DFT results

ordered Hg0.75Cd0.25Te (P-43m); PET-MAD-S 1.6 (machine-learned potential); average volume per atom: 35.5 Å³ per atom
BaLa2Fe (R3m); PBEsol; average volume per atom: 33.5 Å³ per atom
ordered Sn0.25Ge0.75O2 (Immm); PBEsol; average volume per atom: 10.1 Å³ per atom
kesterite Ag2ZnSiSe4; LDA; hole eff. mass (directional harmonic avg.): 0.254 m_e